DFT (PBEsol) predicts that CuIn4Sb (C2/m) (remark: doubtful) has a cell parameter along the b axis of 11.79 angstrom.

DFT (LDA) gives B2 PdCu (Pm-3m) (-0.5% biaxial strain parallel to (111)) a lowest zone-center optical phonon frequency (negative if imaginary) of 227.8 cm^-1.

DFT (r2SCAN) gives Zn7Se5Te2 (R3m) a theoretical smallest valence-to-conduction band gap at the same k-point of 1.022 eV.

SCAN predicts that LiO (C2/m) (under uniaxial strain of -3.6% in the [010] direction, other dimensions fixed) has a strain energy of 5.673 meV per atom and a uniaxial stress (+ tensile, − compressive) of -5.087 GPa.

PET-MAD-S 1.6 (machine-learned potential) gives W3Rh5 (Amm2) an incompressibility of 257 GPa.

HSE12s gives BaZn3Si (R3m) (lattice fixed to that of BaAu3Si) (remark: doubtful) a DOS within ~0.2 eV of EF of 0.507 states/eV per atom.

Experimentally, unstrained PdIn (B2, Pm-3m) has a band gap of 0 eV (a metal, no gap). TM predicts that PdIn (P63/mmc) (lattice fixed to that of AuIn) has a theoretical band gap of 0.00 eV.

HISS+SOC predicts that Ag2Au3Zn (P4/mmm) has a DOS within ~0.2 eV of EF of 0.215 states/eV per atom.

MACE-MPA-0 (machine-learned potential) gives CrMo3Ru2 (R-3m) ((11-20)-plane biaxial strain: +2.4%, cell clamped out of plane) a strain energy of 25.53 meV per atom and an average in-plane normal stress (+ tensile, − compressive) of 10.62 GPa.

PET-OMat-S (machine-learned potential) gives V2Zn5Fe (C222) (lattice fixed to that of V2AlZn5) a lowest zone-center optical phonon frequency (negative if imaginary) of 61.54 cm^-1.

DFT (PBEsol) gives HfPt6Ga (P4/mmm) a bulk resistivity at room temperature of 27.8 uOhm cm.

PBEsol+SOC gives stannite-type CuMn2InSe4 (I-42m) a theoretical band gap of 0.73 eV.

hybrid DFT (HSE06) gives BeAg2SnTe2Se2 (C2) a theoretical band gap of 1.26 eV.

LAK predicts that VAuGa (P-62m) (remark: not the ground state) has a net magnetization of 0.80 μB/atom.

r2SCAN+rVV10 gives NiPTe (P3m1) a formation energy per atom of -0.11 eV atom⁻¹.

rev-vdW-DF2 gives HfZrTi2S8 (P3m1) (remark: doubtful: it includes the strain energy of another functional's geometry) a formation energy per atom of -1.58 eV atom⁻¹.

DFT (PBEsol) predicts that Ga2CrN3 (C2/m) has a formation energy per atom of -0.24 eV atom⁻¹.

DFT (PBEsol) gives NiPdAu2In8 (I4/mmm) a C33 of 118.3 GPa, a C44 of 29.10 GPa, a ν (Hill average) of 0.358, a polycrystalline longitudinal sound velocity of 3.561 km/s, an isotropic aggregate VS of 1.676 km/s and a θD^el of 201.4 K.

HSE12s predicts that LuZrZnCd (I4/mmm) has a C33 of 94.41 GPa, a C44 of 62.68 GPa, a ν (Hill average) of 0.333, a polycrystalline longitudinal sound velocity of 3.785 km/s, an isotropic aggregate VS of 1.896 km/s and a θD^el of 226.7 K.

SOGGA predicts that W4CuAgAl6 (C2/m) has a DOS within ~0.4 eV of EF of 0.542 states/eV per atom.

r2SCAN+SOC predicts that Ta2Sn (I4/mmm) has a theoretical band gap of 0.00 eV.

DFT (r2SCAN) predicts that SrAl2Si2O8 (P-3) has an average volume per atom of 13.7 Å³ per atom.

SCAN predicts that ordered Sn0.25Ge0.125Si0.625 (P3m1) has a DOS within ~0.2 eV of EF of 0.064 states/eV per atom.

r2SCAN-L predicts that AgTlSTe (I212121) (remark: doubtful: it includes the strain energy of another functional's geometry) has a formation energy per atom of -0.16 eV atom⁻¹.

TASK gives Ca3SiO5 (P-43m) an electron effective mass of 0.53 m_0.

hybrid DFT (HSE06) gives TlInS (Cmcm) a DOS within ~0.2 eV of EF of 0.104 states/eV per atom.

r2SCAN+rVV10 gives Hf2S2SeTe (P3m1) a formation energy per atom of -1.56 eV atom⁻¹.

DFT (PBEsol) gives In2SSeTe (Cm) an average volume per atom of 30.0 Å³ per atom.

Experimentally, WSe2 (P63/mmc) has a formation enthalpy of -185.3 kJ/mol (298 K). r2SCAN+D3(BJ)-ATM gives 2H-WSe2 a formation energy per atom of -0.62 eV atom⁻¹.

HSE12s gives ordered Sn0.25Si0.75 (R-3m) ((0001)-plane biaxial strain: +3%, cell clamped out of plane) a theoretical band gap of 0.55 eV.

MACE-MPA-0 (machine-learned potential) predicts that SrNb2O6 (C2/m) has a lowest zone-center optical phonon frequency (negative if imaginary) of 96.32 cm^-1.

DFT (PBEsol) predicts that CsInF2Cl2 (P4/mmm) has a formation energy per atom of -2.09 eV atom⁻¹.